DFT results

r2SCAN meta-GGA run on Pr₃AsSe₂(103) (Immm) finished: WF = 2.7 eV
r2SCAN+rVV10 run on Ba₃Zn₂As₄(112̄) (C2/m) finished: WF = 3.6 eV
r2SCAN meta-GGA run on Sc₃CO₂(101̄) (C2/c) finished: WF = 1.8 eV
r2SCAN meta-GGA run on Sc8CoCu2 (C2/m), (20-1) surface finished: WF = 3.4 eV